Simulation summary

DFT (PBEsol) gives TaMoCo5Pt (space group P4/mmm) a polycrystalline shear wave velocity of 3.373 km s⁻¹ and a θD from the mean sound velocity of 487.6 K. r2SCAN meta-GGA predicts that CuMn4C2As (space group No. 187) has a polycrystalline shear wave velocity of 3.073 km s⁻¹ and a θD from the mean sound velocity of 455.6 K.